{"compound": "gaseous SiH2FBr", "system": "name: bromofluorosilane", "method": "ωB97X-D3(BJ)", "H-Si-H angle [degrees]": 113}
{"compound": "gaseous SiH2FCl⁻", "system": "doublet, anion of: chlorofluorosilane", "method": "ωB97X-D3(BJ)", "remark": "the ion is at best metastable", "H-Si-H angle [degrees]": 109}
{"compound": "gaseous SiH2F2⁺", "system": "doublet, cation of: difluorosilane", "method": "ωB97X-D3(BJ)", "H-Si-H angle [degrees]": 93}